First-principles data

According to optB88-vdW//rev-vdW-DF2, the Hf(NH$_{2}$)F$_{2}$ adsorbate on the Hf/N-terminated HfN(100) facet (remark: the same calculation in rev-vdW-DF2 missed its lab check) has a formation energy ΔE$_{f}$ with respect to solid hafnium and gaseous HF, NH$_{3}$ and H$_{2}$ of -6.28 eV. According to DFT (r2SCAN), a regular Ge–Ge bond with 2 extra H near the interface of Ge(001) capped by GeO$_{2}$ (model 2) (0.0 angstroms inside the germanium from interface 1) (remark: one site in one model; the defect moves or rebonds away from this site; this method missed its lab check) has a d(O-H), q = 0 of 0.980 angstrom, a harmonic O–H stretching wavenumber in charge state 0 of 3430 cm-1, an anharmonic O–H stretch-mode frequency at charge state 0 of 3154 cm-1, a harmonic O–D stretching frequency, charge state 0 of 2497 cm-1 and an anharmonic O-D stretch wavenumber at charge state 0 of 2352 cm-1. According to rev-vdW-DF2, CH$_{3}$OH* dissociation to CH$_{3}$O* + H* on CO/Ru(0001) with 5.9 CO species/nm² (supercell area of 1.02 nm²) (remark: this method missed its lab check on clean surfaces' barriers; any barrier to entering the layer is left out) has a TS energy vs. gas-phase reactant of -0.08 eV. At the r2SCAN ΔSCF level, the Cd-P pair ($\mathrm{Cd_{In}}$–$\mathrm{P_{In}}$) in indium monophosphide (charge +1, atom: Cd with 4 P at 2.52 to 2.67 Å, part of the defect) (remark: such values missed their lab check, which had only other elements; one k-point can split like atoms by about 0.3 eV) shows a Cd 3d core-level shift with respect to Cd_In in the -1 charge state of 0.61 eV, an initial-state Cd 3d binding-energy shift with respect to the Cd_In defect with charge -1 of 0.59 eV and a final-state component of the Cd 3d CLS (vs. Cd_In with q = -1) of 0.02 eV. At the ωB97M-V/C-PCM//B3LYP-D4 level, Si-Si bond cleavage in SiH$_{2}$(SiH$_{3}$)-SiH$_{3}$ (a cluster model of silicon) by HF in aqueous solution (plus 6 explicit H2O, etchant conc. 1 M, proceeding directly with no adduct on a path other than the lowest found) (remark: this method missed its lab check) shows a Gibbs energy of activation at 25 °C taken as the largest increase from the reactants or any preceding minimum of 120.9 kJ/mol. According to HSE06-D3(BJ)//r2SCAN+rVV10, the reaction Zr* + 4 F* + HBr(g) → ZrF3Br(g) + HF(g) at the added Zr atom (originally bonded to 6 F) on β-ZrF$_{4}$(100) with one added ZrF$_{4}$ unit (1.54 nm² supercell) (remark: r2SCAN+rVV10 missed its lab check on which materials etch) has a ΔE$_{rxn}$ per atom removed (overall reaction) of 1.76 eV. At the r2SCAN+rVV10 level, the reaction GaH(g) + H* → GaH2* (insertion in a surface bond) at a surface N atom on H-covered (000$\bar{1}$) surface of InN (three out of four top-layer atoms carry H, 1.30 nm² simulation cell) (remark: not checked against measurements) shows an adsorption energy of the reactant before it reacts (negative values mean binding) of -1.72 eV and a product energy referenced to the separated reactants of -1.68 eV. At the PBEsol on rescaled r2SCAN geometries level, a F interstitial in tetragonal Nb$_{4}$N$_{3}$ (I4/mmm, No. 139) (additional low-energy F_i geometry, neighbours Nb ×6 and N ×5, nearest pristine-lattice Nb site at 1.90 Å) (remark: not checked against measurements; the lowest interstitial has a host atom off its site, which may take a high barrier to reach) shows an energy relative to the most stable r2SCAN site (F with 6 Nb and 6 N neighbors, host N displaced off the lattice sites) excluding zero-point energy of 0.24 eV. At the DFT (r2SCAN) level, interstitial H near the interface of ZrO$_{2}$/SiO$_{2}$ on Si(001) (depth 0.4 Å in the amorphous ZrO$_{2}$, from interface 2 (the first interface between SiO$_{2}$ and ZrO$_{2}$), 1 O neighbours in charge state +1, 2 Zr in charge state -1) (remark: one site in one model; one charge is only metastable; includes a wider rearrangement of the stack; the H stays a proton, with its electrons on the stack's own atoms; the same calculation in HSE06 missed its lab check) shows a (+1/0) charge transition level above the Si VBM of 1.22 eV. At the DFT (r2SCAN) level, an O atom (neighbours Ga at 1.84 Å (which has 4 O), Ga at 1.87 Å (4 O), In at 2.17 Å (5 O); 2.86 Å from the defect) at an O vacancy (charge +2; the missing O was bonded to 2 Ga and 1 Zn; nearest metals Zn at 2.2 Å, In at 2.5 Å, Ga at 2.7 Å, Ga at 3.0 Å and Zn at 3.2 Å) in amorphous In-Ga-Zn oxide (In:Ga:Zn = 2:3:1) (remark: not checked against measurements; a learned potential made the glass; without the cell's charged background, about 0.2 eV higher per unit of positive charge; with the core hole its sign may differ) shows an initial-state ΔBE(O 1s) vs. the O mean in the defect-free film of 1.26 eV and a ΔE$_{B}$(O 1s, initial state) with respect to the same site in the defect-free cell of 0.47 eV. According to hybrid DFT (HSE06), amorphous indium gallium zinc oxide (In:Ga:Zn = 1:1:2 in atomic ratio) with interstitial fluorine (averaged over sites) (remark: a learned potential made the glass; not checked against measurements; a lower hop is often missed; one hop doesn't show how mobile it is) has a lowest F hopping barrier, q = -1 of 1.10 eV. According to DFT-PBEsol, the band of the Si-H stretch of SiH2 bonded to C and Ge (2 modes per cell) at the reacting site after the step SiH3CH3(g) → SiH2CH3* + H* (at the two atoms of one dimer (bare Ge and bare Ge)) on clean Ge(001)-2×1 (2.6 nm² cell) (remark: not checked against measurements; the product may have lower forms) has an IR band intensity per simulation cell (electric field along the surface normal) of 19 km/mol.